DFT-r2SCAN predicts that a Zn atom (bonded to 4 O; 3.95 Å from the defect) at an O vacancy holding one H (charge +1; as H on metal; the missing O was bonded to 2 In, 1 Ga and 1 Zn; nearest metals Ga at 1.6 Å, Zn at 2.0 Å, In at 2.2 Å, In at 2.6 Å and Zn at 3.3 Å) in amorphous InGaZnO4 quenched at 3 K/ps (remark: such values missed their lab check; a learned potential made the glass) has a quadrupole coupling C_Q of ⁶⁷Zn of -18.0 MHz and a field-gradient asymmetry η of 0.31.